Simulation summary

formula & symmetry & system & theory & remark & result \\
\hline
Pd$_2$AuBi$_4$ & R-3m, no. 166 & - & rev-vdW-DF2 & - & mean density of states in a window of roughly ±0.4 eV centred on E$_F$ 0.421 states/eV per atom \\
HfTiAsP & P-6m2, no. 187 & silicon incorporated on the arsenic sublattice (Si$_{\mathrm{As}}$) (next to 6 Hf), x_Si = 12.5% & r²SCAN & - & mean density of states in a window of roughly ±0.4 eV centred on E$_F$ 0.361 states/eV per atom \\
Co$_5$Ga & C2/m, no. 12 & - & PBEsol & - & mean density of states in a window of roughly ±0.4 eV centred on E$_F$ 1.165 states/eV per atom; spin polarisation near the Fermi level -53.38 %; largest on-site spin moment 1.532 Bohr magnetons \\
Y$_2$InP & R-3m, no. 166 & neutral vacancy on the phosphorus sublattice (V$_{\mathrm{P}}$), 28 atoms/cell & HSE06 & - & mean density of states in a window of roughly ±0.4 eV centred on E$_F$ 0.406 states/eV per atom \\
Rh$_2$ZnIn$_5$ & P4$_2$/m, no. 84 & - & HSE06 & - & mean density of states in a window of roughly ±0.4 eV centred on E$_F$ 0.270 states/eV per atom \\
HfTa$_2$NbC$_4$ & Pmm2, no. 25 & - & TASK & - & mean density of states in a window of roughly ±0.4 eV centred on E$_F$ 0.289 states/eV per atom \\
Hf6PtAl2 & P-62m & - & HSE12 & - & mean density of states in a window of roughly ±0.4 eV centred on E$_F$ 0.517 states/eV per atom \\
Pd$_{13}$Tl$_9$ & P-3m1, no. 164 & neutral vacancy on the palladium sublattice (V$_{\mathrm{Pd}}$) (site 4 of 4), 44 atoms/cell & r²SCAN & - & mean density of states in a window of roughly ±0.4 eV centred on E$_F$ 0.355 states/eV per atom \\
Y$_6$In$_2$O & Fm-3m, no. 225 & - & HSE06 & - & mean density of states in a window of roughly ±0.4 eV centred on E$_F$ 0.754 states/eV per atom \\
LaGe & Pnma, no. 62 & gallium incorporated on the germanium sublattice (Ga$_{\mathrm{Ge}}$), x_Ga = 25% & PBEsol & - & mean density of states in a window of roughly ±0.4 eV centred on E$_F$ 0.844 states/eV per atom \\
Sn$_4$Bi$_2$P & R-3m, no. 166 & - & LDA & - & mean density of states in a window of roughly ±0.4 eV centred on E$_F$ 0.437 states/eV per atom \\
Ca$_3$PtZn$_8$ & R-3m, no. 166 & indium incorporated on the zinc sublattice (In$_{\mathrm{Zn}}$) (6-fold site), site fraction 1/32 & HISS & - & mean density of states in a window of roughly ±0.4 eV centred on E$_F$ 0.335 states/eV per atom \\
Mo$_2$VReTe$_8$ & Pmm2, no. 25 & bromine incorporated on the tellurium sublattice (Br$_{\mathrm{Te}}$) (next to 2 Mo and 1 Re), x_Br = 6.25% & r²SCAN & - & mean density of states in a window of roughly ±0.4 eV centred on E$_F$ 0.318 states/eV per atom; spin polarisation near the Fermi level -23.75 %; net magnetic moment of the simulation cell (spin only) 2.409 Bohr magnetons; largest on-site spin moment 1.270 Bohr magnetons \\
BaAg2 & Cmmm & Li substituting for Ag, 1 in 16 & MS-PBEl & doubtful & mean density of states in a window of roughly ±0.4 eV centred on E$_F$ 0.413 states/eV per atom \\
InGa$_3$N$_2$Sb$_2$ & C2, no. 5 & - & PBEsol & - & mean density of states in a window of roughly ±0.4 eV centred on E$_F$ 0.168 states/eV per atom; G$_{VRH}$ 41.01 GPa; polycrystalline Young's modulus (Hill) 106.7 GPa; VRH Poisson's ratio 0.301 \\
Mn$_2$Co$_4$SiGe & P4/mmm, no. 123 & - & PBEsol & - & mean density of states in a window of roughly ±0.4 eV centred on E$_F$ 0.396 states/eV per atom; spin polarisation near the Fermi level 57.92 %; largest on-site spin moment 3.048 Bohr magnetons; MAE (positive for easy axis) 0.002 meV atom⁻¹; volumetric magnetocrystalline anisotropy K$_{mc}$ (positive for easy axis, negative for easy plane) 0.027 MJ/m³; orbital magnetic moment of the most magnetic element 0.015 Bohr magnetons \\